First-principles data

Within PBE+SOC, tetragonal Ba<sub>2</sub>O<sub>6</sub>TiZr [P4/mmm] (-3% uniaxial strain along [110]) is found to have a calculated smallest direct gap of 2.348 eV.
tetragonal GeHf<sub>2</sub>O<sub>8</sub>Ti [P-42m] was studied in PBE, where its calculated smallest direct gap equals 2.905 eV.
trigonal SSe<sub>3</sub>Te<sub>2</sub>Zn<sub>6</sub> [P3m1] (at 4.5 GPa) was studied in PBE, where its calculated smallest direct gap equals 0.483 eV.
Within PBE+D3(BJ), tetragonal MgO<sub>2</sub>Sn [P4mm] (on the lattice of CdSnO2) is found to have a calculated smallest direct gap of 1.763 eV.
In the lab, LiTaO3 (R3c) shows a smallest direct gap of 4.9 eV (298 K). ilmenite-type lithium tantalate was studied in HSE06@PBE, where its calculated smallest direct gap equals 6.272 eV.
Within PBE, rhombohedral AlO<sub>6</sub>Y<sub>3</sub> [R3] is found to have a calculated smallest direct gap of 4.782 eV.
orthorhombic As<sub>2</sub>B<sub>3</sub>GaN<sub>2</sub> [Pmm2] was studied in HSEsol, where its calculated smallest direct gap equals 1.882 eV.
monoclinic Ag<sub>2</sub>TeO<sub>3</sub> (silver tellurite) [C2/m] was studied in PBEsol, where its calculated smallest direct gap equals 0.932 eV.
Within WC+SOC, rhombohedral CuOSbSe [R3m] (at 2 GPa) (remark: doubtful: the gap is so narrow that the bands may be crossed or inverted) is found to have a calculated smallest direct gap of 0.941 eV.
orthorhombic O<sub>6</sub>Pb<sub>2</sub>SnTi [Amm2] was studied in HSEsol, where its calculated smallest direct gap equals 3.410 eV.
Within GW (G0W0@LDA), tetragonal CuKN<sub>2</sub>Ti [P-4m2] (+0.5% biaxial strain in the (001) plane) is found to have a calculated smallest direct gap of 2.099 eV.
An ultrathin sheet of MoSe<sub>2</sub> (molybdenum diselenide) was studied in HSE06@PBE (remark: doubtful: the step to a band edge, which was taken from another method's bands, may not hold here), where its calculated smallest direct gap equals 2.195 eV.
In experiments on SiC (3C, F-43m), the smallest direct gap is 6.0 eV (298 K). rhombohedral SiC (silicon carbide) [R3m] was studied in HSE06@PBE, where its calculated smallest direct gap equals 2.501 eV.
In experiments on unstrained CaF2 (fluorite, Fm-3m), the smallest direct gap is 11.7 eV (single crystal, Γ15-Γ1 interband transition, above exciton peak, reflection spectra). Within r2SCAN, alpha-calcium fluoride (-1% biaxial strain in the (001) plane) is found to have a calculated smallest direct gap of 8.058 eV.
trigonal ordered Na<sub>0.5</sub>Li<sub>2.5</sub>Sb [P3m1] was studied in HSE06, where its calculated smallest direct gap equals 2.081 eV.
Measurements on unstrained RbF (NaCl structure, Fm-3m) find a band gap of 10.3 eV. Within HSE06@PBE, rock-salt RbF [Fm-3m] (-3% biaxial strain in the (110) plane, other dimensions held) is found to have a calculated smallest direct gap of 7.890 eV.